Calculated properties

Task: estimate the DD-RSH-CAM result for a Mn_Al center in normal spinel magnesium aluminate (remark: this charge state isn't settled).
Answer: minimum Mn–O interatomic distance in charge state +4 1.88 angstrom, off-centre displacement of the Mn atom at charge +4 0.01 angstrom, minimum Mn–O interatomic distance in charge state +1 1.88 angstrom, off-centre displacement of the Mn atom at charge +1 0.00 angstrom, minimum Mn–O interatomic distance in charge state 0 1.94 angstrom and off-centre displacement of the Mn atom at charge 0 0.00 angstrom

Q: What does HSE06 give for a Mn_i center in ordered Hf0.5Zr0.5O2 (Cmmm, no. 65)?
A: The minimum Mn–O interatomic distance in charge state +5 is 1.83 angstrom, the minimum Mn–O interatomic distance in charge state +4 is 1.83 angstrom, the minimum Mn–O interatomic distance in charge state +3 is 1.83 angstrom, the minimum Mn–O interatomic distance in charge state +2 is 1.96 angstrom, the minimum Mn–O interatomic distance in charge state +1 is 1.99 angstrom and the minimum Mn–O interatomic distance in charge state 0 is 2.03 angstrom.